## surface reaction CH3CH2CH2CH_ads → CH3CH2CH2C_ads + H_ads on RhAl(110), Al/Rh termination
r2SCAN+rVV10//rev-vdW-DF2 results
remark: not checked against measurements
reaction energy (each species adsorbed separately): -0.20 eV

## Mo(110)-(2×1) with 0.5 ML of O in threefold hollow sites, surface Mo atom (bonded to O and 10 Mo, and to O and Ru of the adsorbate; 1.1 Å below the adsorbate-free surface's top heavy atom) beside reacted RuO4 (split into O3Ru (on Mo) and O (on Mo)), 0.89 nm⁻² coverage
RPBE ΔSCF on r2SCAN+rVV10 geometries results
remark: its lab check passed, but had no case like this; other products may be lower
core-level Mo 3d5/2 binding energy (from the Fermi level, calibrated to one measured line): 228.18 eV
core-level Mo 3d5/2 binding-energy shift (relative to the substrate's own line): 0.29 eV

## H2O adsorbed on bare Nb(110), coverage 0.81 per nm², intact
r2SCAN+rVV10 results
remark: at best metastable, as a reacted form is lower in r2SCAN+rVV10
deformation energy of the surface: 0.08 eV
deformation energy of the adsorbate: 0.04 eV
interaction energy of the deformed adsorbate and surface: -0.97 eV
nonlocal dispersion term of the adsorption energy: -0.15 eV
zero-point energy change on adsorption: 0.07 eV
highest harmonic wavenumber of the adsorbate: 3692 cm-1

## gallium mononitride (GaN), chromium at the gallium position (Cr_Ga), charge +1, spin 1, about C3v symmetry, nucleus: Ga with 4 N at 1.93 to 1.99 Å, 3.2 Å from the atom with the most spin, mean of 6 alike
DD-PBE0 on HSE06 geometries results
quadrupole coupling eQVzz/h of ⁶⁹Ga: 15.0 MHz
net spin on the atom (in its Voronoi cell): 0.007 electrons

## clean (110) surface of tungsten, reaction HfCp(NMe2)3 → C11H22HfN3* + H* (by C-H scission; HfCp(NMe2)3 = (cyclopentadienyl)tris(dimethylamido)hafnium) at a full inhibitor layer of butyl(dimethylamino)dimethylsilane (bound by SiMe2(nBu)(NMe2) → SiC8H20N* + ½ H2; 2.0 per nm²), 1.48 nm² slab cell, gas phase at 10 Pa
transition-state theory on optB88-vdW//r2SCAN+rVV10 results
remark: not checked against measurements; a product has no bond to the surface, and might desorb; with estimated vibrations
log10 of the reverse rate constant in s⁻¹ (250 °C): 5.8

## elementary step CH3C(CH2)N* → CH3CCH2* + N* over the nitrogen-terminated (10-11) facet of ε-phase TaN
rev-vdW-DF2 results
C-N distance in the transition state (breaking bond): 2.12 Å
magnitude of the transition state's imaginary frequency (rigid slab): 312 cm-1
net Bader charge on the adsorbate in the transition state: -1.77 e
zero-point correction to the forward barrier: -0.09 eV

## TiN(001)/a-HfO2/TiN(001) MIM structure with 5.2 added oxygen atoms per nm², Hf atom (bonded to 7 O at 2.04 to 2.25 Å; 3.4 Å into the amorphous HfO2 from the electrode's outer plane) in a stack
LAK ΔSCF on r2SCAN geometries results
remark: atoms' shifts narrowly missed their lab check; one small model of the interface; the stack has a lower, rebuilt form; the oxide's binding energies are probably too high
difference of the Hf 4f binding energy from that of gaseous HfF4 (the solid's counted from the Fermi level, and the gas's from the vacuum level): -8.71 eV

## molybdenum incorporated at one Si lattice site 1.9 Å beneath the NbSi2(10-12) surface (Si-terminated)
BEEF-vdW on rescaled rev-vdW-DF2 geometries results
remark: the same calculation in rev-vdW-DF2 missed its lab check on pure metals
substitution energy (Mo taken from solid Mo, Si returned to solid Si): 1.72 eV
segregation energy (from the like site 4.1 Å deep, negative if this site is favored): -0.47 eV

## gas-phase addition of HCl to MoOCl3 to form Mo(OH)Cl4
r2SCAN-D4//ωB97X-D3(BJ) results
remark: not checked against measurements
activation enthalpy at 298 K (from separated reactants, doublet path): 29.4 kJ/mol

## the gas-phase dissociation SiF(OMe) → Si(OMe) + F
r2SCAN-D4//ωB97X-D3(BJ) results
remark: not checked against measurements
bond dissociation energy at 0 K: 6.41 eV

## H-transfer step from adsorbed CH2CHCHC to the Ni(111) surface, CH2CHCHC* → CHCHCHC* + H*
rev-vdW-DF2 results
C-H distance in the transition state (breaking bond): 1.64 Å
magnitude of the transition state's imaginary frequency (rigid slab): 939 cm-1
net Bader charge on the adsorbate in the transition state: -0.76 e
zero-point correction to the forward barrier: -0.16 eV

## α-SnO in P4/nmm, Cr on Sn's site, with the pure elements as reservoirs
r2SCAN+rVV10 with HSE06 band edges results
remark: an unsure finite-size correction; not checked against measurements
formation energy with Fermi level in mid gap: -0.44 eV
most stable charge with Fermi level in mid gap: 0.00 e

## oxidation of the Si-Ge bond in the SiGe cluster model Si(SiH3)2(OH)-GeH3 by aqueous peracetic acid, multistep oxidation in 1 M etchant with 3 extra explicit solvent waters
ωB97M-V/SMD//B3LYP-D4 results
remark: this method missed its lab check; the change with temperature is unreliable; ωB97M-V's barriers for Ge and SiGe are far above those from measured etch rates
Gibbs energy barrier at 80 °C (largest rise from the reactants or any minimum reached first): 99.4 kJ/mol
log10 of the Eyring rate per bond in s⁻¹ (80 °C, 1 mol/L of etchant): -1.8

## InGaZnO4 (amorphous, quench rate = 3 K/ps), In atom (bonded to 5 O; 3.41 Å from the defect) at interstitial H (charge -1; as a hydroxyl; nearest metals Ga at 2.4 Å, Ga at 2.4 Å, In at 2.6 Å, In at 2.7 Å and In at 2.9 Å)
DFT-r2SCAN results
remark: not checked against measurements; a learned potential made the glass; metals trap two of the electrons, and in HSE06 such forms are almost never as stable as charge +1; without the cell's charged background, about 0.2 eV higher per unit of positive charge; with the core hole its sign may differ
initial-state In 1s binding-energy shift (relative to its element's mean in the defect-free film): 0.48 eV
initial-state In 1s binding-energy shift (relative to the same atom without the defect): 0.01 eV

## β-Si3N4 in P63/m, interstitial Ir, net spin 1 μB at charge -2 and 0 μB at charge -3, in a metastable form at charge -3
DFT-HSE06 results
remark: one charge is never the lowest (negative U)
mass-weighted displacement ΔQ between the charge states (-2/-3): 1.03 amu^½ Å
largest displacement of an atom between the charge states (-2/-3): 0.09 Å

## adsorbed C2H4 on Si-terminated IrSi(011), with lattice axes ordered b < a < c, simulation cell of 1.57 nm² in the surface plane
RPBE//rev-vdW-DF2 results
remark: not checked against measurements; at best metastable in rev-vdW-DF2; a forced packing, past saturation
mean adsorption energy per adsorbate (negative if bound) (7.0 per nm²): 0.30 eV